When CuNaSiS3 in P2_1 is calculated with r2SCAN+rVV10, the volume per atom is 20 Å^3/atom.
We ran DFT-HSE06 on MgSO4·H2O in C2/c and found that its calculated direct gap Eg^dir is 7.62 eV, its crystallographic density Dx is 2.54 g/cm³ and its energy above the convex hull of competing phases is -28 meV per atom. Experimentally, it has a density of 2.57 g/cm³.
We ran DFT-r2SCAN on GaZrPd2 in Fm-3m and found that its net magnetization is 0.0 μB per atom.
When KMnCl3 in P6322 is calculated with r2SCAN+U, the net magnetization is 0.0 μB per atom.
We ran r2SCAN+U on Ca2MnCrO6 in C2/m and found that its crystallographic density Dx is 4.52 g/cm³.
We ran DFT-PBE on NbCsCl3 in P6_3/mmc and found that its calculated E_gap is 0.7 eV.
When SnBiAgSe3 in R3m is calculated with HSEsol, the net magnetization is 0.0 μB per atom.
When Ga2Zn2CuV in P4/mmm is calculated with DFT-r2SCAN, the site magnetic moment (max.) is 0.52 μ_B, the magnetization is 0.06 T, the absolute value of the spin polarization at EF is 21 % and the lowest energy among non-FM spin configurations, referenced to FM is 1 meV per magnetic atom.
We ran r2SCAN+U+rVV10 on K2MnCl4 in Fd-3m (remark: the magnetic order is undecided) and found that its net magnetization is 0.0 μB per atom.
We ran DFT-r2SCAN on HP-bismuth trioxide and found that its crystallographic density Dx is 9.64 g/cm³, its energy above the convex hull of competing phases is 35 meV per atom and its atomisation energy per atom is 3.87 eV/atom. In experiments on Bi2O3 (P21/c), the cohesive energy is 3.5977 eV per atom (298 K, standard enthalpy of atomisation). In experiments on Bi2O3 (bismite, P21/c), the density is 9 g/cm³.
We ran DFT-r2SCAN on CoCsO2 in Cmcm and found that its net magnetization is 0.0 μB per atom.
When MoRuF6 in R-3 is calculated with r2SCAN+rVV10, the site magnetic moment (max.) is 1.57 μ_B, the magnetization is 0.23 T and the lowest energy among non-FM spin configurations, referenced to FM is 28 meV per magnetic atom.
We ran r2SCAN+U on MnB2O4 in C2/c and found that its energy above the convex hull of competing phases is 27 meV per atom.
When TlNa3Rb2O4 in Ibam is calculated with DFT-r2SCAN, the net magnetization is 0.0 μB per atom.
We ran DFT-PBE on DySCl in P21/c (remark: 4f moments left out) and found that its net magnetization is 0.0 μB per atom.
When Sc2TiCrC4 in Immm (no spin) is calculated with DFT-r2SCAN, the crystallographic density Dx is 4.61 g/cm³, the atomisation energy per atom is 6.33 eV/atom and the electronic density of states at the Fermi level N(EF) is 0.25 per eV per atom.
When AlCoO4H2 in R-3m is calculated with r2SCAN+rVV10, the crystallographic density Dx is 4.18 g/cm³, the energy above the convex hull of competing phases is 19 meV per atom and the atomisation energy per atom is 5.00 eV/atom.
We ran DFT-r2SCAN on ditantalum hydride in P-3m1 and found that its crystallographic density Dx is 15.59 g/cm³, its energy above the convex hull of competing phases is 256 meV per atom, its atomisation energy per atom is 6.02 eV/atom and its electronic density of states at the Fermi level N(EF) is 0.69 per eV per atom.
We ran DFT-r2SCAN on AlLiSiO4 in Pc and found that its net magnetization is 0.0 μB per atom.
We ran DFT-HSE06 on ThBa2O4 in C2/m and found that its calculated E_gap is 4.4 eV.
We ran DFT-r2SCAN on PrAuAs2 in Cmce and found that its enthalpy of formation is -0.9 eV/atom.
We ran DFT-r2SCAN on IrRuEuAs2 in I-4m2 and found that its enthalpy of formation is -0.8 eV/atom.
We ran r2SCANh on CdAgBS3 in C222_1 and found that its calculated direct gap Eg^dir is 2.87 eV and its crystallographic density Dx is 4.79 g/cm³.
When manganese diiodide in P-3m1 is calculated with DFT-HSE06, the HSE06 band gap reduction on ferromagnetic spin alignment is 0.52 eV and the FM-state bandgap (HSE06) is 3.10 eV.
When GdMgBC2 in C2/m is calculated with DFT-r2SCAN, the calculated E_gap is 0.5 eV.
When Be6CuMn2 in P-3m1 is calculated with DFT-PBEsol, the crystallographic density Dx is 4.89 g/cm³ and the electronic density of states at the Fermi level N(EF) is 0.43 per eV per atom.
When AlLi2BS4 in Pc is calculated with DFT-PBE, the enthalpy of formation is -1.0 eV/atom.
We ran r2SCAN+U on MoNiNaF6 in P-31c and found that its enthalpy of formation is -2.7 eV/atom.
We ran DFT-r2SCAN on Cs4KF5 in I4/m and found that its crystallographic density Dx is 4.33 g/cm³, its energy above the convex hull of competing phases is 17 meV per atom and its atomisation energy per atom is 3.65 eV/atom.
We ran DFT-PBEsol on Mn5CH3 in Cmcm and found that its crystallographic density Dx is 7.74 g/cm³ and its electronic density of states at the Fermi level N(EF) is 0.63 per eV per atom.
When AgRhP2Se6 in P-31c is calculated with DFT-HSE06, the calculated direct gap Eg^dir is 1.54 eV.
When EuOHCl in R3m is calculated with r2SCAN+U, with Eu²⁺ and U = 5 eV, the position of the lowest unoccupied 4f level (r2SCAN+U) is 13.3 eV and the position of the highest occupied 4f level (r2SCAN+U) is 3.0 eV.